DFT results

Task: estimate the SG4 result for the (100) facet of CaMgCu intermetallic (P4/nmm, #129) (12.7 Å film) (remark: doubtful: it includes the strain energy of another functional's geometry).
Answer: surface formation energy 0.84 J/m²

Task: estimate the DFT-PBEsol result for the (100) facet of silver copper indium telluride (AgCuIn2Te4) (I-42m, #121) (9.5 Å film).
Answer: surface formation energy 0.70 J/m²

Q: What does mBEEF give for the (110) facet of VW3 intermetallic (Fm-3m, #225) (4.4 Å film) (remark: doubtful: it includes the strain energy of another functional's geometry)?
A: The surface formation energy is 3.29 J/m².

Task: estimate the MS-PBEl result for the (11-20) surface of CaMg2AsSb (P3m1) (6.7 Å film) (remark: doubtful: it includes the strain energy of another functional's geometry).
Answer: surface formation energy 0.71 J/m²

Task: estimate the hybrid DFT (HSE06) result for the (100) facet of indium gallium phosphide (InGa2P3) (C2/m, #12) (17.9 Å film).
Answer: surface formation energy 0.80 J/m²

Q: What does PET-OMat-S (machine-learned potential) give for the (100) facet of La3Fe2B2N3 (I4/mmm, #139) (7.3 Å film)?
A: The surface formation energy is 1.30 J/m².

Task: estimate the DFT (r2SCAN) result for the (100) facet of rhodium antimonide (Rh2Sb) (Pnma, #62) (11.4 Å film).
Answer: surface formation energy 1.26 J/m²

Task: estimate the DFT (r2SCAN) result for the (0001) facet of C40 TaGe2 (9.0 Å film).
Answer: surface formation energy 1.85 J/m²

Task: estimate the PET-OMat-S (machine-learned potential) result for the (001) surface of Rh2AsSb (P21/c) (11.5 Å film).
Answer: surface formation energy 1.22 J/m²

Task: estimate the r²SCAN+rVV10 result for the (110) facet of IrCo2Al intermetallic (P4/mmm, #123) (9.2 Å film).
Answer: surface formation energy 2.17 J/m²

Q: What does DFT-PBEsol give for the (100) facet of hafnium titanium nitride (Hf4TiN5) (I4/m, #87) (14.1 Å film)?
A: The surface formation energy is 2.17 J/m².

Task: estimate the HSE03 result for the (010) facet of In2GaP2As (Cm, #8) (10.2 Å film) (remark: doubtful: it includes the strain energy of another functional's geometry).
Answer: surface formation energy 0.62 J/m²

Q: What does hybrid DFT (HSE06) give for the (11-20) facet of strontium tin arsenide (SrSn2As2) (R-3m, #166) (6.3 Å film) (remark: doubtful: it includes the strain energy of another functional's geometry)?
A: The surface formation energy is 0.50 J/m².

Task: estimate the PET-OMAD-S (machine-learned potential) result for the (100) surface of TiTaNb (I4mm) (6.5 Å film) (remark: doubtful: the cells may differ in a second way, such as a distortion that only some of them made, so their differences needn't come from the stated change).
Answer: surface formation energy 2.19 J/m²

Task: estimate the r²SCAN+rVV10 result for the (010) facet of In2CrTeO8 (Cmmm, #65) (10.3 Å film) (remark: doubtful: it includes the strain energy of another functional's geometry).
Answer: surface formation energy 0.92 J/m²

Q: What does PET-OMAD-S (machine-learned potential) give for the (110) surface of CsPdBr3 (C2/c) (6.3 Å film)?
A: The surface formation energy is 0.09 J/m².

Q: What does SCAN+rVV10 give for the (100) surface of FePt2Ga (I4/mmm) (5.8 Å film) (remark: doubtful: it includes the strain energy of another functional's geometry)?
A: The surface formation energy is 2.16 J/m².

Q: What does optPBE-vdW give for the (100) facet of yttrium telluride (YTe2) (P4/nmm, #129) (19.7 Å film) (remark: doubtful: it includes the strain energy of another functional's geometry)?
A: The surface formation energy is 0.45 J/m².

Task: estimate the BEEF-vdW result for the (110) facet of Zr4AgZn intermetallic (P4/mmm, #123) (6.9 Å film) (remark: doubtful: it includes the strain energy of another functional's geometry).
Answer: surface formation energy 1.72 J/m²

Task: estimate the DFT-PBEsol result for the (10-10) facet of Mn5Ni intermetallic (P-62m, #189) (3.7 Å film).
Answer: surface formation energy 3.70 J/m²

Task: estimate the BEEF-vdW result for the (110) facet of TiTa4Mo5 intermetallic (P4/mmm, #123) (9.0 Å film) (remark: doubtful: it includes the strain energy of another functional's geometry).
Answer: surface formation energy 2.65 J/m²

Q: What does EAM (force field) give for the (100) surface of PtNi3 (I4/mmm) (9.0 Å film)?
A: The surface formation energy is 2.30 J/m².

Task: estimate the HSEsol result for the (110) facet of Mo4Rh5Zn intermetallic (P4/mmm, #123) (3.9 Å film) (remark: doubtful: it includes the strain energy of another functional's geometry).
Answer: surface formation energy 2.91 J/m²

Q: What does WC give for the (110) facet of copper antimonide (Cu8Sb) (I4/mmm, #139) (11.0 Å film) (remark: doubtful: it includes the strain energy of another functional's geometry)?
A: The surface formation energy is 1.83 J/m².